Within DFT (r2SCAN), Pt6TiSb (P4/mmm, No. 123) is found to have a plasma frequency of 2.69 eV, a root-mean-square Fermi velocity of 2.58 ×10⁵ m/s, a ρ·λ of 19.4 ×10⁻¹⁶ Ω m², a minimum plasma energy ħω_p of 2.56 eV, a max. plasma freq. of 2.75 eV and a best-axis ρλ of 18.3 ×10⁻¹⁶ Ω m².
UCsSe2 (P63/mmc, No. 194) was studied in r²SCAN+rVV10, where its density of states at the Fermi level with spin-orbit coupling equals 0.23 per eV per atom.
Nb7Mg5La3Ba9O36 (Pmm2, No. 25) was studied in DFT (r2SCAN), where its formation enthalpy equals -3.23 eV atom⁻¹.
Within DFT (r2SCAN), PtNi15Fe4 (P4/mmm, No. 123) is found to have a cell volume per atom of 11.1 A^3/atom.
MgBa4Sb3O12 (Im-3m, No. 229) was studied in DFT (r2SCAN), where its plasma frequency equals 2.50 eV, its root-mean-square Fermi velocity equals 6.92 ×10⁵ m/s and its ρ·λ equals 54.5 ×10⁻¹⁶ Ω m².
Within r²SCAN+rVV10, AuCsSe3 (C2/c, No. 15) is found to have a ⟨q_Bader⟩(Cs) of 0.82 e, a ⟨q_Bader⟩(Au) of -0.08 e and a ⟨q_Bader⟩(Se) of -0.25 e.
AlRuNiZr (F-43m, No. 216) was studied in DFT (r2SCAN), where its real part of the dielectric function at 633 nm equals 6.7 and its imaginary part of the relative permittivity at 633 nm equals 15.
Ga3Mn (P42/mnm, No. 136) was studied in DFT (r2SCAN), where its formation enthalpy equals -0.09 eV atom⁻¹.
Within DFT (r2SCAN), Al3Cu4Mg2 (Cmce, No. 64) is found to have a R at λ = 450 nm of 66 %, a R at λ = 550 nm of 54 %, a R at λ = 633 nm of 69 % and a R at λ = 650 nm of 71 %.
W2AgYO8 (P1, No. 1) was studied in hybrid DFT (HSE06), where its computed band-gap energy equals 3.49 eV.
Zn2Rh9Fe (P4/mmm, No. 123) was studied in DFT (r2SCAN), where its magnetisation μ_0M equals 0.35 T and its spin polarization at the Fermi level equals -9 %.
GaPSe2S2 (P1) was studied in r²SCAN+rVV10, where its effective mass of electrons at an angle of 16° to the normal of the ab plane equals 0.56 m_0, its electron mass 9° off the a-axis equals 1.0 m_0 and its electron effective mass at 16° from the b axis equals 1.1 m_0.